First-principles data

With PBE+D3, we obtain for MgCdTe$_{2}$ (11$\bar{2}$0) [No. 160] (7.0-Å-thick slab) (remark: doubtful: it includes the strain energy of another functional's geometry) a γ$_{surf}$ of 0.41 J/m^2.
Calculations on tantalum(III) nitride (10$\bar{1}$0) [No. 194] (10.2-Å-thick slab) with PBEsol yield a N(E) within ~0.2 eV of E$_{F}$ of 0.412 states/eV per atom.
With MACE-MPA-0 (machine-learned potential), we obtain for ScInN$_{2}$ [No. 12] an average volume per atom of 12.2 Å^3/atom.
With r2SCAN, we obtain for Ni2ZnO4 [I41/a] a magnetic moment per atom of 0.29 Bohr magnetons per atom.
Calculations on Na$_{2}$Li$_{2}$TeSe (11$\bar{2}$0) [No. 160] (4.7-Å-thick slab) with HSE06@PBE yield a calculated energy gap of 3.06 eV.
Calculations on Pb$_{4}$S$_{2}$SeTe [No. 12] with PET-OMat-S (machine-learned potential) yield a lowest zone-centre optic mode frequency (negative when imaginary) of 12.25 cm-1.
Calculations on a neutral Ga vacancy (site 2 of 3) in In3Ga3As5Sb [P3m1] (36-atom cell) with LDA (remark: doubtful: the moment doesn't fit the electron count, so bands are partly filled on this k-mesh) yield a total spin magnetic moment of the cell of 0.616 Bohr magnetons and a maximum site-projected spin moment of 0.111 Bohr magnetons.
Calculations on a neutral germanium vacancy defect (site 2 of 2) in Si$_{4}$CGe$_{3}$ [No. 38] (32 atoms/cell) with PBEsol yield an average outward displacement of the defect's nearest neighbors of -0.535 angstrom and a maximum atomic displacement in the host lattice of 1.745 angstrom.
With PBE+U, we obtain for the (010) surface of CrF2 [P21/c] (4.6 Å film) a magnetic moment per atom of 1.33 Bohr magnetons per atom.
Calculations on zirconium silicon telluride [No. 129] with PBEsol yield a calculated energy gap of 0.00 eV.
Calculations on a neutral Zn vacancy in C15 ZrZn2 [Fd-3m] (24-atom cell, Zn-rich) with AM05 (remark: doubtful: it includes the strain energy of another functional's geometry) yield a formation enthalpy of 1.95 eV.
With optB88-vdW, we obtain for IrPt3 [P4/mmm] a N(E) within ~0.2 eV of E$_{F}$ of 1.678 states/eV per atom.
With r2SCAN, we obtain for a neutral single vacancy in body-centered cubic elemental lithium (54 atoms/cell) an average outward displacement of the defect's nearest neighbors of -0.212 angstrom and a maximum atomic displacement in the host lattice of 0.212 angstrom.
Calculations on boron incorporated on the carbon sublattice (next to 4 Nb and 2 Ta) in TaNbC$_{2}$ [No. 123] (site fraction 1/16) with PBEsol yield a unit-cell edge length a of 3.148 angstrom, a lattice constant c of 4.456 angstrom, a mean distance between the dopant and its 6 nearest neighbours of 2.244 angstrom and a volumetric strain based on volume per atom of 0.520 %.
With HSE06, we obtain for a neutral zinc vacancy defect in MgZnO$_{2}$ [No. 123] (32 atoms/cell) (remark: doubtful) a total spin magnetic moment of the cell of 2 Bohr magnetons.
With PBEsol, we obtain for Mg$_{4}$SnSi$_{3}$N$_{8}$ [No. 156] (remark: doubtful: it includes the strain energy of another functional's geometry) a formation energy referenced to the P3m1 phases of MgSiN$_{2}$ and MgSnN$_{2}$ of -4.544 meV atom⁻¹.